DFT results

Calculations on a neutral Ag monovacancy in trigonal Ag2 Cu7 (space group P-31m) (27-atom cell, Ag-rich) with DFT-r2SCAN yield a formation energy of 0.3 eV. Calculations on a neutral La antisite on the Mg site in tetragonal La2 Mg1 O1 Y1 (space group P4/mmm) (40-atom cell, from the pure elements) with DFT-HSE06 (remark: doubtful: it includes the strain energy of another functional's geometry) yield a formation energy of 1.0 eV.